DFT results

* H atom adsorbed on Ru(0001) at a CO precoverage of 3.8 nm⁻², 1.59 nm² cell: optB88-vdW//rev-vdW-DF2 (remark: the same calculation in rev-vdW-DF2 missed its lab check on clean surfaces; the clean surface's cell may differ in width) adsorption energy difference from the bare surface (positive if weaker) 0.06 eV
* I-precovered Rh(111) (6.0 I per nm²) with adsorbed HI, 1.01 nm² cell: r2SCAN+rVV10//rev-vdW-DF2 (remark: the same calculation in rev-vdW-DF2 missed its lab check on clean surfaces; an adsorbed state may be short-lived; the slab's lower magnetic state isn't used) adsorption energy difference from the bare surface (positive if weaker) 0.17 eV
* NH2 adsorbed on Mo(110) precovered with 1.1 PhEt per nm², 1.75 nm² cell, PhEt: ethylbenzene: r2SCAN+rVV10//rev-vdW-DF2 (remark: the same calculation in rev-vdW-DF2 missed its lab check on clean surfaces; the clean surface's cell may differ in width) adsorption energy difference from the bare surface (positive if weaker) 0.04 eV